Relaxed structures from a DFT study of S on P's site at the In core of the 30° Shockley partial in InP (F-43m)

They can include metastable forms and reference structures, such as a clean host or a free molecule. Learned potentials proposed many of the starting structures, and made any amorphous part.

The defect in the perfect supercell (In288P287S), relaxed in r2SCAN:
576
Lattice="21.7031 -20.4618 0 21.7031 20.4618 0 0 0 16.707" pbc="T T T"
P 21.702 -17.904 0
In 24.115 -17.052 -0.001
P 16.88 -14.491 0
P 24.113 -14.494 0
In 19.292 -13.638 0
In 26.524 -13.643 0
P 12.057 -11.082 -0.001
P 19.29 -11.082 -0.001
P 26.523 -11.085 0
In 14.468 -10.228 0
In 21.702 -10.23 0
In 28.933 -10.236 0.002
P 14.468 -7.672 -0.001
P 21.701 -7.672 0
P 28.932 -7.676 0
In 9.646 -6.82 -0.001
In 16.879 -6.819 0
In 24.111 -6.821 0.001
In 31.34 -6.834 0.015
P 9.645 -4.262 -0.001
P 16.879 -4.261 0
P 24.113 -4.263 0
P 38.576 -4.272 0.01
In 4.824 -3.41 -0.001
In 12.057 -3.41 0
In 19.29 -3.409 0
In 26.52 -3.409 0.001
P 4.823 -0.853 -0.001
P 12.057 -0.852 0
P 19.291 -0.851 0
P 26.523 -0.852 0
P 40.993 -0.852 0
In 0.004 0.002 -0.001
In 7.235 0 0
In 14.468 0 0
In 21.701 0 0
In 28.928 0.006 0.004
In 36.181 0.014 0.015
P 7.234 2.558 0
P 14.468 2.559 0
P 21.703 2.558 0
P 28.936 2.56 0
P 36.172 2.564 0
In 9.645 3.409 0
In 16.879 3.41 0
In 24.113 3.41 0
In 31.345 3.415 0.001
In 38.587 3.416 0.001
P 9.645 5.969 0
P 16.88 5.969 -0.001
P 24.115 5.968 -0.001
P 31.349 5.97 0
In 12.056 6.817 0
In 19.293 6.817 0
In 26.526 6.821 0
In 33.76 6.824 0
P 12.056 9.38 0
P 19.294 9.376 0.001
P 26.527 9.378 -0.001
In 14.468 10.224 -0.001
In 21.707 10.228 -0.001
In 28.938 10.231 0
P 14.474 12.8 0.009
P 21.706 12.787 0
P 28.938 12.788 -0.001
In 16.897 13.629 -0.001
In 24.119 13.64 -0.001
P 24.114 16.198 -0.001
In 19.299 17.055 -0.001
In 33.716 -3.379 0.075
In 20.501 -17.048 2.089
P 20.497 -14.492 2.088
P 27.729 -14.495 2.088
In 15.675 -13.637 2.088
In 22.909 -13.64 2.088
P 15.674 -11.081 2.088
P 22.907 -11.083 2.088
P 30.139 -11.087 2.089
In 10.852 -10.229 2.088
In 18.085 -10.229 2.088
In 25.318 -10.232 2.089
P 10.851 -7.672 2.088
P 18.085 -7.672 2.088
P 25.318 -7.674 2.089
P 32.55 -7.681 2.095
In 13.263 -6.819 2.088
In 20.495 -6.819 2.088
In 27.727 -6.823 2.091
In 34.955 -6.834 2.101
P 6.028 -4.264 2.088
P 13.262 -4.262 2.088
P 20.496 -4.262 2.089
P 27.733 -4.265 2.085
P 34.979 -4.273 2.088
In 8.44 -3.41 2.088
In 15.673 -3.409 2.088
In 22.907 -3.41 2.089
In 30.139 -3.408 2.093
In 37.385 -3.396 2.101
P 1.205 -0.853 2.087
P 8.439 -0.853 2.088
P 15.674 -0.852 2.088
P 22.907 -0.853 2.089
P 30.144 -0.854 2.086
P 37.383 -0.846 2.094
In 3.618 0 2.088
In 10.851 0 2.088
In 18.085 0 2.088
In 25.317 0.001 2.09
In 32.551 0.003 2.093
In 39.797 0.008 2.092
P 3.616 2.557 2.088
P 10.851 2.558 2.088
P 18.085 2.559 2.088
P 25.32 2.558 2.088
P 32.557 2.557 2.085
P 39.79 2.562 2.089
In 6.028 3.408 2.088
In 13.262 3.409 2.088
In 20.497 3.409 2.089
In 27.729 3.412 2.09
In 34.966 3.416 2.091
P 13.262 5.969 2.088
P 20.498 5.967 2.088
P 27.732 5.968 2.088
P 34.966 5.971 2.088
In 8.437 6.816 2.089
In 15.673 6.819 2.087
In 22.909 6.819 2.088
In 30.143 6.822 2.089
P 15.674 9.382 2.087
P 22.91 9.377 2.088
P 30.144 9.378 2.088
In 10.847 10.22 2.092
In 18.089 10.226 2.088
In 25.322 10.23 2.088
P 18.089 12.787 2.091
P 25.321 12.788 2.088
In 20.503 13.639 2.088
In 27.734 13.641 2.088
P 20.494 16.198 2.087
In 22.91 17.052 2.087
P 21.704 -17.903 4.177
In 24.116 -17.051 4.176
P 16.88 -14.491 4.177
P 24.113 -14.494 4.177
In 19.292 -13.638 4.177
In 26.525 -13.643 4.177
P 12.057 -11.082 4.176
P 19.291 -11.081 4.176
P 26.523 -11.085 4.177
In 14.468 -10.228 4.176
In 21.702 -10.23 4.177
In 28.933 -10.235 4.178
P 14.468 -7.672 4.176
P 21.702 -7.672 4.177
P 28.934 -7.676 4.178
In 9.646 -6.82 4.176
In 16.879 -6.819 4.176
In 24.112 -6.82 4.177
In 31.341 -6.824 4.183
P 9.645 -4.263 4.176
P 16.88 -4.261 4.177
P 24.116 -4.263 4.176
P 31.35 -4.266 4.176
P 38.586 -4.264 4.179
In 4.823 -3.411 4.176
In 12.056 -3.41 4.176
In 19.291 -3.409 4.177
In 26.526 -3.41 4.176
In 33.756 -3.407 4.181
P 4.822 -0.853 4.176
P 12.056 -0.852 4.176
P 19.291 -0.851 4.177
P 26.527 -0.853 4.176
P 33.763 -0.853 4.176
P 40.997 -0.851 4.178
In 0.005 0.003 4.177
In 7.234 -0.001 4.176
In 14.468 0 4.177
In 21.702 0 4.178
In 28.935 0.001 4.178
In 36.172 0.009 4.182
P 7.233 2.557 4.176
P 14.468 2.558 4.176
P 21.703 2.558 4.177
P 28.938 2.557 4.176
P 36.173 2.562 4.177
In 9.645 3.407 4.177
In 16.879 3.41 4.176
In 24.113 3.41 4.177
In 31.348 3.41 4.176
In 38.586 3.416 4.178
P 9.644 5.966 4.177
P 16.879 5.97 4.176
P 24.115 5.967 4.176
P 31.35 5.966 4.176
In 12.055 6.815 4.178
In 19.292 6.819 4.176
In 26.526 6.82 4.177
In 33.76 6.824 4.177
P 12.056 9.375 4.178
P 19.292 9.378 4.177
P 26.527 9.378 4.176
In 14.467 10.225 4.178
In 21.705 10.229 4.176
In 28.938 10.231 4.177
P 14.47 12.786 4.179
P 21.704 12.788 4.176
P 28.938 12.788 4.176
In 16.882 13.639 4.178
In 24.117 13.641 4.176
P 24.113 16.198 4.175
In 19.296 17.055 4.178
In 20.5 -17.048 6.265
P 20.497 -14.492 6.265
P 27.73 -14.495 6.265
In 15.675 -13.637 6.265
In 22.909 -13.64 6.265
P 15.674 -11.081 6.265
P 22.907 -11.083 6.265
P 30.14 -11.086 6.265
In 10.851 -10.23 6.265
In 18.085 -10.228 6.265
In 25.318 -10.232 6.265
P 10.851 -7.673 6.264
P 18.085 -7.671 6.265
P 25.317 -7.674 6.265
P 32.553 -7.677 6.265
In 13.263 -6.819 6.265
In 20.496 -6.819 6.265
In 27.726 -6.822 6.265
In 34.962 -6.824 6.265
P 6.027 -4.264 6.265
P 13.262 -4.262 6.265
P 20.498 -4.262 6.265
P 27.732 -4.265 6.265
P 34.969 -4.266 6.264
In 8.439 -3.411 6.265
In 15.673 -3.409 6.265
In 22.909 -3.41 6.265
In 30.14 -3.409 6.265
In 37.38 -3.406 6.264
P 1.207 -0.853 6.265
P 8.439 -0.853 6.265
P 15.673 -0.851 6.265
P 22.909 -0.853 6.265
P 30.144 -0.854 6.265
P 37.381 -0.85 6.265
In 3.619 0 6.265
In 10.851 -0.001 6.265
In 18.084 0.001 6.265
In 25.319 0 6.265
In 32.552 0.002 6.265
In 39.793 0.006 6.265
P 3.617 2.557 6.265
P 10.85 2.557 6.265
P 18.084 2.56 6.265
P 25.321 2.557 6.265
P 32.556 2.557 6.265
P 39.79 2.561 6.265
In 6.028 3.409 6.265
In 13.262 3.407 6.265
In 20.496 3.41 6.265
In 27.731 3.41 6.265
In 34.966 3.416 6.265
P 13.262 5.966 6.265
P 20.497 5.968 6.264
P 27.733 5.967 6.264
P 34.966 5.971 6.265
In 8.438 6.816 6.265
In 15.673 6.817 6.265
In 22.909 6.82 6.264
In 30.144 6.819 6.265
P 15.675 9.377 6.265
P 22.909 9.378 6.264
P 30.144 9.377 6.264
In 10.847 10.225 6.265
In 18.087 10.228 6.265
In 25.321 10.23 6.264
P 18.087 12.787 6.265
P 25.321 12.788 6.264
In 20.5 13.641 6.264
In 27.733 13.641 6.264
P 20.498 16.198 6.264
In 22.912 17.052 6.264
In 31.341 -6.824 8.348
In 33.756 -3.407 8.347
In 36.172 0.009 8.347
P 14.471 12.786 8.35
P 21.704 -17.903 8.353
In 24.116 -17.051 8.353
P 16.88 -14.491 8.353
P 24.113 -14.494 8.353
In 19.292 -13.638 8.353
In 26.525 -13.643 8.353
P 12.057 -11.082 8.353
P 19.291 -11.081 8.353
P 26.524 -11.085 8.354
In 14.468 -10.228 8.353
In 21.702 -10.23 8.353
In 28.933 -10.235 8.352
P 14.468 -7.671 8.353
P 21.702 -7.672 8.354
P 28.934 -7.676 8.352
In 9.646 -6.82 8.353
In 16.879 -6.819 8.353
In 24.112 -6.82 8.354
P 9.645 -4.263 8.353
P 16.88 -4.261 8.353
P 24.116 -4.263 8.354
P 31.35 -4.266 8.354
P 38.586 -4.264 8.35
In 4.823 -3.411 8.354
In 12.056 -3.41 8.353
In 19.291 -3.409 8.353
In 26.525 -3.41 8.353
P 4.822 -0.853 8.353
P 12.056 -0.852 8.354
P 19.291 -0.851 8.353
P 26.526 -0.853 8.354
P 33.763 -0.853 8.354
P 40.997 -0.851 8.351
In 0.004 0.003 8.352
In 7.234 -0.001 8.353
In 14.468 0 8.354
In 21.701 0 8.353
In 28.935 0.001 8.352
P 7.233 2.557 8.353
P 14.468 2.558 8.354
P 21.703 2.558 8.353
P 28.938 2.557 8.354
P 36.173 2.562 8.352
In 9.645 3.407 8.354
In 16.879 3.41 8.354
In 24.113 3.41 8.352
In 31.348 3.41 8.353
In 38.586 3.416 8.352
P 9.644 5.966 8.354
P 16.879 5.97 8.354
P 24.115 5.967 8.352
P 31.35 5.966 8.354
In 12.055 6.815 8.353
In 19.292 6.818 8.353
In 26.526 6.821 8.352
In 33.76 6.824 8.353
P 12.056 9.375 8.352
P 19.293 9.378 8.353
P 26.527 9.378 8.352
In 14.467 10.225 8.351
In 21.705 10.229 8.352
In 28.938 10.231 8.352
P 21.704 12.788 8.352
P 28.938 12.788 8.352
In 16.883 13.64 8.352
In 24.117 13.641 8.352
P 24.113 16.198 8.354
In 19.297 17.055 8.351
In 20.501 -17.048 10.441
P 20.497 -14.492 10.441
P 27.73 -14.495 10.442
In 15.675 -13.637 10.441
In 22.909 -13.64 10.441
P 15.674 -11.081 10.441
P 22.907 -11.083 10.442
P 30.14 -11.086 10.441
In 10.851 -10.229 10.441
In 18.085 -10.229 10.441
In 25.318 -10.232 10.441
P 10.851 -7.672 10.441
P 18.085 -7.671 10.442
P 25.318 -7.674 10.442
P 32.55 -7.68 10.436
In 13.263 -6.819 10.441
In 20.496 -6.819 10.442
In 27.727 -6.823 10.439
In 34.956 -6.833 10.428
P 6.028 -4.264 10.441
P 13.262 -4.262 10.441
P 20.496 -4.262 10.442
P 27.733 -4.265 10.444
P 34.98 -4.273 10.441
In 8.44 -3.41 10.441
In 15.673 -3.409 10.441
In 22.907 -3.41 10.441
In 30.139 -3.408 10.437
In 37.386 -3.397 10.428
P 1.205 -0.853 10.442
P 8.439 -0.853 10.442
P 15.674 -0.852 10.442
P 22.907 -0.853 10.441
P 30.144 -0.853 10.444
P 37.383 -0.846 10.435
In 3.619 0 10.442
In 10.851 -0.001 10.442
In 18.084 0.001 10.442
In 25.316 0.001 10.44
In 32.551 0.003 10.437
In 39.798 0.008 10.438
P 3.616 2.557 10.442
P 10.851 2.558 10.442
P 18.085 2.559 10.441
P 25.32 2.558 10.441
P 32.557 2.556 10.444
P 39.79 2.562 10.441
In 6.028 3.409 10.442
In 13.262 3.409 10.442
In 20.497 3.409 10.441
In 27.729 3.412 10.44
In 34.966 3.416 10.439
P 13.262 5.969 10.442
P 20.498 5.967 10.441
P 27.732 5.968 10.441
P 34.966 5.971 10.442
In 8.438 6.816 10.441
In 15.673 6.82 10.443
In 22.909 6.819 10.441
In 30.143 6.822 10.441
P 15.674 9.382 10.442
P 22.91 9.377 10.44
P 30.144 9.378 10.441
In 10.847 10.22 10.439
In 18.089 10.226 10.441
In 25.322 10.23 10.441
P 18.089 12.787 10.439
P 25.321 12.788 10.44
In 20.503 13.639 10.441
In 27.733 13.641 10.441
P 20.494 16.197 10.441
In 22.91 17.052 10.442
P 21.702 -17.904 12.53
In 24.115 -17.052 12.53
P 16.88 -14.491 12.53
P 24.113 -14.494 12.53
In 19.292 -13.639 12.53
In 26.525 -13.643 12.53
P 12.057 -11.082 12.53
P 19.291 -11.082 12.53
P 26.523 -11.084 12.53
In 14.468 -10.228 12.53
In 21.702 -10.23 12.53
In 28.933 -10.236 12.528
P 14.468 -7.672 12.53
P 21.701 -7.672 12.53
P 28.932 -7.675 12.53
In 9.646 -6.82 12.53
In 16.879 -6.819 12.53
In 24.111 -6.821 12.53
In 31.34 -6.833 12.516
P 9.645 -4.263 12.53
P 16.879 -4.261 12.53
P 24.113 -4.263 12.53
P 31.343 -4.273 12.543
P 38.576 -4.272 12.519
In 4.824 -3.41 12.53
In 12.057 -3.41 12.53
In 19.29 -3.409 12.53
In 26.52 -3.408 12.529
In 33.716 -3.379 12.452
P 4.823 -0.853 12.53
P 12.057 -0.852 12.53
P 19.29 -0.852 12.53
P 26.522 -0.852 12.53
P 40.993 -0.852 12.529
P 33.768 -0.844 12.542
In 0.004 0.002 12.53
In 7.235 0 12.53
In 14.468 0 12.53
In 21.701 0 12.53
In 28.928 0.006 12.526
In 36.18 0.014 12.515
P 7.234 2.558 12.53
P 14.468 2.558 12.53
P 21.702 2.558 12.53
P 28.936 2.56 12.53
P 36.172 2.564 12.53
In 9.645 3.409 12.53
In 16.879 3.41 12.53
In 24.113 3.41 12.529
In 31.345 3.415 12.528
In 38.586 3.416 12.528
P 9.645 5.969 12.53
P 16.88 5.969 12.53
P 24.115 5.968 12.529
P 31.349 5.97 12.53
In 12.056 6.817 12.531
In 19.293 6.817 12.529
In 26.526 6.821 12.529
In 33.76 6.824 12.53
P 12.056 9.38 12.53
P 19.294 9.376 12.529
P 26.527 9.378 12.529
In 14.468 10.223 12.53
In 21.707 10.228 12.529
In 28.938 10.231 12.529
P 14.475 12.799 12.518
P 21.706 12.786 12.528
P 28.938 12.788 12.529
In 16.898 13.629 12.531
In 24.119 13.64 12.529
P 24.114 16.198 12.53
In 19.299 17.055 12.53
In 20.498 -17.051 14.618
P 20.495 -14.494 14.618
P 27.732 -14.493 14.619
In 15.675 -13.637 14.618
In 22.908 -13.642 14.618
P 15.674 -11.081 14.618
P 22.907 -11.084 14.618
P 30.142 -11.08 14.618
In 10.851 -10.229 14.618
In 18.085 -10.229 14.618
In 25.317 -10.233 14.619
P 10.851 -7.672 14.618
P 18.085 -7.672 14.618
P 25.318 -7.674 14.619
P 32.542 -7.662 14.619
In 34.965 -6.913 14.617
In 13.263 -6.819 14.618
In 20.495 -6.819 14.619
In 27.726 -6.823 14.618
P 6.028 -4.263 14.618
P 13.262 -4.262 14.618
P 20.496 -4.262 14.619
P 27.727 -4.264 14.618
S 34.967 -4.262 14.617
In 8.44 -3.41 14.618
In 15.673 -3.409 14.618
In 22.906 -3.41 14.619
In 30.126 -3.398 14.618
In 37.467 -3.377 14.617
P 1.206 -0.853 14.618
P 8.44 -0.853 14.618
P 15.674 -0.851 14.619
P 22.907 -0.852 14.619
P 30.134 -0.847 14.618
P 37.364 -0.842 14.618
In 3.619 0.001 14.618
In 10.851 -0.001 14.618
In 18.085 0 14.618
In 25.316 0.002 14.619
In 32.536 0.013 14.618
In 39.796 0.004 14.618
P 3.617 2.558 14.618
P 10.851 2.558 14.619
P 18.085 2.559 14.618
P 25.319 2.558 14.618
P 32.554 2.563 14.618
P 39.785 2.558 14.618
In 6.029 3.41 14.618
In 13.262 3.408 14.619
In 20.497 3.409 14.618
In 27.728 3.413 14.618
In 34.966 3.416 14.618
P 13.262 5.968 14.619
P 20.498 5.967 14.618
P 27.732 5.968 14.618
P 34.966 5.971 14.618
In 8.44 6.82 14.619
In 15.674 6.817 14.618
In 22.91 6.819 14.618
In 30.142 6.822 14.618
P 15.675 9.38 14.618
P 22.911 9.377 14.618
P 30.143 9.379 14.618
In 10.85 10.224 14.619
In 18.092 10.221 14.618
In 25.323 10.23 14.618
P 18.095 12.782 14.619
P 25.322 12.788 14.618
In 20.509 13.639 14.617
In 27.734 13.641 14.618
P 20.496 16.197 14.618
In 22.913 17.053 14.618
P 31.343 -4.273 16.694
P 33.768 -0.844 16.694
